Computed values

2H-NbSe2 (space group P63/mmc); r2SCAN+rVV10; optical absorption per unit volume of a small spherical particle in water between 400 and 700 nm 6.7 μm²/μm³; optical absorption per unit volume of a small spherical particle in water between 700 and 1350 nm 2.9 μm²/μm³
LiY4Ru3 (space group P4/mmm); r2SCAN; bare Drude plasma energy 4.03 eV; lowest of the three principal unscreened plasma energies 3.71 eV; position of the lowest plasmon resonance 10.90 eV; plasmonic quality factor −ε1/ε2 at 633 nm 0.06; total solar absorptance of an opaque surface 43 %; visible light transmission (VLT) through a 10 nm film 27 %
Ca₂Pd₇ (space group No. 166); r2SCAN; distance between nearest palladium atoms 2.65 Å; minimum Ca–Pd interatomic distance 3.03 Å
C₄H₁₂AgNS₅ (space group No. 9); r2SCAN+rVV10; ratio of bulk modulus to shear modulus 2.70; longitudinal acoustic velocity 3.03 km s⁻¹; transverse acoustic velocity 1.51 km s⁻¹; average elastic wave velocity vm 1.70 km s⁻¹; characteristic Debye temperature Θ 219 K; minimum lattice thermal conductivity 0.64 W m-1 K-1
Sr2Pd2Al (space group C2/c); r2SCAN; magnitude of CQ(Pd) 162 MHz; highest NQR transition frequency for Pd 43.2 MHz; electric field gradient Vzz at Al -1.29 ×10²¹ V/m²; (Vxx − Vyy)/Vzz at the Al site 0.40; magnitude of CQ(Al) 4.56 MHz; highest NQR transition frequency for Al 1.33 MHz
CaMgTe₂ (space group No. 166); r2SCAN+rVV10; tellurium 5s occupation number per atom 1.9; band center ε_5s − E_VBM of occupied Te states -10.37 eV; tellurium 5p occupation number per atom 5.4; band center ε_5p − E_VBM of occupied Te states -1.92 eV
BaPbOS (space group No. 29); r2SCAN+rVV10; energy above the convex hull 73 meV/atom; cohesive energy per atom 4.61 eV/atom; calculated density 6.19 g cm⁻³; spin-orbit-corrected formation energy per atom -1.753 eV/atom
BaCuSiTe₃ (space group No. 7); r2SCAN+rVV10; energy separation ΔE to the next valence band 0.00 eV